CaCo₂O₄ [P2₁/m], partner: Pd(001) by r2SCAN+rVV10 => W_ad on Pd(001) (r²SCAN+rVV10) 1.43 J/m², wetting ratio W_ad/2γ with Pd(001) (r²SCAN+rVV10) 0.34, r2SCAN+rVV10 interfacial energy with Pd(001) 2.54 J/m²
calcium ferrite-type CaAl₂O₄ [Pnma] by r2SCAN+rVV10 => W_ad on Pd(001) (r²SCAN+rVV10) 1.01 J/m², r2SCAN+rVV10 interfacial energy with Pd(001) 3.05 J/m², wetting ratio W_ad/2γ with Pd(001) (r²SCAN+rVV10) 0.24